Simulation summary

r²SCAN+rVV10 predicts that the ligand transfer F* + Ga(CH3)3 → CH3* + GaF(CH3)2, which hands CH3 to a top In atom (originally bonded to 6 F) on (01-12) surface of InF3 (1.17 nm^2 surface supercell) has a C-In distance of the newly formed bond in the product of 2.14 Å.